[HSE06//r²SCAN+rVV10] 4H-SiC(0001), with one H on each top Si atom, after adsorbing 4.1 HCl per nm², 0.98 nm² cell (remark: a rebuilt layer, which a real surface needn't reach; on the hexagonally stacked one of this polytype's two terraces; r2SCAN+rVV10 missed its lab check on level shifts): ΔV_vac relative to the unmodified surface, referenced to the bulk-like potential in the slab interior = 0.52 eV
[rev-vdW-DF2//r²SCAN+rVV10] fluorinated cubic bixbyite In2O3(111), with 3.4 bridging F per nm², after replacing 2.3 O per nm² by 2 F each, 1.78 nm² cell (remark: a rebuilt layer, which a real surface needn't reach): ΔV_vac relative to the unmodified surface, referenced to the bulk-like potential in the slab interior = 0.30 eV
[HSE06//r²SCAN+rVV10] hydroxylated anatase TiO2 (001) (4.7 terminal OH nm⁻²) loaded with 6.2 HCl nm⁻², 1.28 nm² cell: ΔV_vac relative to the unmodified surface, referenced to the bulk-like potential in the slab interior = 0.13 eV
[RPBE//r²SCAN+rVV10] a rearranged form of amorphous Al2O3 with F, after replacing 5.4 O per nm² by 2 F each, 1.11 nm² cell (remark: a rebuilt layer, which a real surface needn't reach; one patch of a glass that a learned potential made): ΔV_vac relative to the unmodified surface, referenced to the bulk-like potential in the slab interior = -0.20 eV
[HSE06//r²SCAN+rVV10] NH2/NH3-terminated AlN(0001) (3:1, one ligand on every top Al) after NH2-to-F exchange at 6.0 sites/nm², 1.00 nm² cell (remark: the polar slab has an unscreened field): ΔV_vac relative to the unmodified surface, referenced to the bulk-like potential in the slab interior = 1.01 eV
[rev-vdW-DF2//r²SCAN+rVV10] originally clean (10-10) surface of β-Si3N4 after replacement of 2 N with 3 O per site at a site density of 6.0 nm⁻², 1.32 nm² cell (remark: the slab may be too thin): ΔV_vac relative to the unmodified surface, referenced to the bulk-like potential in the slab interior = -0.56 eV
[rev-vdW-DF2//r²SCAN+rVV10] initially bare wurtzite ZnO(10-10), after replacing 6.0 O per nm² by 2 F each, 1.34 nm² cell: ΔV_vac relative to the unmodified surface, referenced to the bulk-like potential in the slab interior = 1.25 eV
[HSE06//r²SCAN+rVV10] Si0.5Ge0.5(100)(2×1) with one H per dimer atom, after H-to-F exchange of 0.8 H/nm², 1.23 nm² cell (remark: one random arrangement of the alloy; r2SCAN+rVV10 missed its lab check on level shifts): ΔV_vac relative to the unmodified surface, referenced to the bulk-like potential in the slab interior = 0.19 eV